HgSe (Pnma), sheet, 1 layer / rVV10 / mean electron mass: 0.32 electron masses
monoclinic ordered In0.4Al0.6P (C2), cadmium-on-indium substitution, 1 in 6 / r²SCAN+D3(BJ) / computed widest gap near the Fermi level: 1.953 eV / computed gap between filled and empty levels: 0.000 eV
orthorhombic Ca2Al2O5 (dicalcium aluminate) (Ima2), titanium-on-calcium substitution, 1 in 8 / PET-OMat-S (machine-learned potential) / substitution energy: 2.8 eV
trigonal IrAg2F6 (P-31m), neutral vacant fluorine site, 27-atom cell / DFT-LDA / density of states within about 0.4 eV of the Fermi level: 0.703 states/eV per atom / spin polarisation near the Fermi level: -24.62 % / net spin moment of the cell: 1.992 μB / largest spin moment on one atom: 0.451 μB
trigonal AuLaAs (P3m1), neutral carbon interstitial, 27-atom cell, from the pure elements / r²SCAN+SOC (remark: doubtful: it includes the strain energy of another functional's geometry) / defect formation energy: 2.2 eV
orthorhombic RuTaBa2O6 (Cmmm) / PBEsol+DMFT / largest lasting moment of a d shell in the paramagnet: 0.512 μB / largest instantaneous moment of a d shell: 1.354 μB
tetragonal MgCa5 (110) surface (P4/mmm), 5.6 Å film / rMS-RPBEl / work function: 2.6 eV
cubic Ga3RuY (Pm-3m), aluminum-on-gallium substitution (14-fold site), 1 in 18 / r2SCAN meta-GGA / lattice constant a: 6.388 Å / mean distance from the doped site to its 14 nearest neighbours: 3.209 Å / change in volume per atom: -0.057 %
orthorhombic ZrSSe (Pmn2_1), sheet, 2 layers / r²SCAN+D3(BJ) / mean electron mass: 0.71 electron masses
monoclinic ZnPb2O2Cl2 (C2/m), sheet, 1 layer / TASK / ionization potential: 6.0 eV
SiS2 (P21/c) / HSEsol / hole mass (harmonic mean over directions): 1.392 m_e
tetragonal Cu4Zr3Sc (110) surface (P4/mmm), 11.3 Å film / r²SCAN-L (remark: doubtful: it includes the strain energy of another functional's geometry) / surface energy: 1.5 J/m²
SnGeO4 (Pmmm) / DFT-LDA (remark: doubtful: it includes the strain energy of another functional's geometry) / energy of formation: -1.8 eV per atom
Ga4Al4As6BiSb (Pm) / DFT (PBEsol) / mean distance from Sb to its 4 nearest neighbours: 2.609 Å / mean distance from Bi to its 4 nearest neighbours: 2.659 Å
monoclinic Pd2AsTe (P2_1/c), tin-on-arsenic substitution, 1 in 8 / r2SCAN meta-GGA / density of states within about 0.4 eV of the Fermi level: 0.443 states/eV per atom
monoclinic InCuPd4 (C2/m) / PET-MAD-S 1.6 (machine-learned potential) / shear modulus (Hill average): 41.54 GPa / Young's modulus (Hill average): 113.5 GPa / Poisson's ratio (Hill average): 0.366 / longitudinal speed of sound in a polycrystal: 4.223 km/s / transverse speed of sound in a polycrystal: 1.942 km/s / elastic Debye temperature: 263.1 K
triclinic Ga3PtY3 (P-1), germanium-on-gallium substitution (next to 1 Ga and 3 Pt), 1 in 12 / r2SCAN meta-GGA / density of states within about 0.4 eV of the Fermi level: 0.543 states/eV per atom
orthorhombic WYN3 (100) surface (Ama2), 7.5 Å film / HSEsol / computed smallest direct gap: 3.406 eV
In5Al2As4Sb3 (Cm), Zn substituting for Al (next to 3 As and 1 Sb), 1 in 6 / r²SCAN+rVV10 (remark: doubtful: it includes the strain energy of another functional's geometry) / substitution energy: 0.6 eV
orthorhombic Pd2W (Immm) / r²SCAN+SOC / density of states within about 0.2 eV of the Fermi level: 0.534 states/eV per atom / mean Fermi velocity: 5.149 10⁵ m/s
Ca5Pd2 (P-1), Ta substituting for Ca (4-fold site), 1 in 20 / MS-PBEl (remark: doubtful: it includes the strain energy of another functional's geometry) / substitution energy: 2.2 eV
Al3AsSb2 (I-4m2), (100) surface, 8.5 Å film / DFT (PBEsol) / computed band gap: 0.7 eV
monoclinic MoTaSe4 (Cm), sheet, 2 layers / rev-vdW-DF2 / computed band gap: 0.0 eV
orthorhombic AgAu3Cs4 (Pmm2), palladium-on-silver substitution, 1 in 4 / PET-OMAD-S+D3(BJ) (machine-learned potential) / substitution energy: 0.1 eV
monoclinic SnZn6Ag6 (C2/m), cadmium-on-silver substitution (site 3 of 3), 1 in 12 / OFR2 (remark: doubtful: it includes the strain energy of another functional's geometry) / substitution energy: 0.0 eV
Ca2BiAs (P4/mmm), neutral Bi interstitial, 32-atom cell / DFT (PBEsol) / density of states within about 0.4 eV of the Fermi level: 0.439 states/eV per atom
tetragonal MnK2I5 (100) surface (I4mm), 8.3 Å film / r²SCAN+rVV10 / electron affinity: 5.5 eV
cubic RhMn3 (111) surface (Pm-3m), 8.2 Å film / DFT (PBEsol) / mean distance to the nearest neighbour: 2.339 Å / distance between the film's outermost nuclei: 6.230 Å / shortest distance between two atoms: 2.290 Å
rhombohedral ordered PbS0.6Te0.4 (010) surface (R-3m), 6.5 Å film / HISS / computed band gap: 0.3 eV
rhombohedral GaCoMo4Se7S (R3m) / DFT (PBEsol) / energy of formation: -0.5 eV per atom
hexagonal gallium nitride / r2SCAN meta-GGA / median energy of the optical transitions: 8.267 eV
rhombohedral Pd2Te3 (R-3) / r2SCAN meta-GGA / energy of formation: -0.3 eV per atom